{"formula": "Ti3N2S", "sg": "P63/mmc, #194", "xc": "r2SCAN", "⟨V_Bader⟩(Ti) [Å3]": 8.4, "⟨V_Bader⟩(N) [Å3]": 11.8, "⟨V_Bader⟩(S) [Å3]": 18.0}
{"formula": "ordered PbSe0.2S0.8", "sg": "C2/m, #12", "xc": "r2SCAN+rVV10", "⟨V_Bader⟩(Pb) [Å3]": 24.6, "⟨V_Bader⟩(Se) [Å3]": 31.4, "⟨V_Bader⟩(S) [Å3]": 28.3}
{"formula": "Y3CuGa2Al3", "sg": "P-62m, #189", "xc": "r2SCAN", "⟨V_Bader⟩(Y) [Å3]": 16.2, "⟨V_Bader⟩(Cu) [Å3]": 22.8, "⟨V_Bader⟩(Ga) [Å3]": 27.9, "⟨V_Bader⟩(Al) [Å3]": 16.9}
{"formula": "ZrVSe4", "sg": "C2/m, #12", "xc": "r2SCAN+rVV10", "⟨V_Bader⟩(Zr) [Å3]": 13.0, "⟨V_Bader⟩(V) [Å3]": 10.2, "⟨V_Bader⟩(Se) [Å3]": 28.8}
{"formula": "Sc2CuGe2", "sg": "P4/mbm, #127", "xc": "r2SCAN", "⟨V_Bader⟩(Sc) [Å3]": 11.7, "⟨V_Bader⟩(Cu) [Å3]": 18.5, "⟨V_Bader⟩(Ge) [Å3]": 22.7}
{"formula": "Ta4NbCr", "sg": "P4/mmm, #123", "xc": "r2SCAN", "⟨V_Bader⟩(Ta) [Å3]": 17.8, "⟨V_Bader⟩(Nb) [Å3]": 16.7, "⟨V_Bader⟩(Cr) [Å3]": 13.9}
{"formula": "AgZrSnS4", "sg": "Imma", "xc": "r2SCAN", "⟨V_Bader⟩(Ag) [Å3]": 22.7, "⟨V_Bader⟩(Zr) [Å3]": 12.9, "⟨V_Bader⟩(Sn) [Å3]": 17.2, "⟨V_Bader⟩(S) [Å3]": 27.1}
{"formula": "CaLaMnMoO6", "sg": "Pc, #7", "xc": "r2SCAN+U", "⟨V_Bader⟩(Ca) [Å3]": 11.8, "⟨V_Bader⟩(La) [Å3]": 17.6, "⟨V_Bader⟩(Mn) [Å3]": 9.3, "⟨V_Bader⟩(Mo) [Å3]": 9.2, "⟨V_Bader⟩(O) [Å3]": 13.0}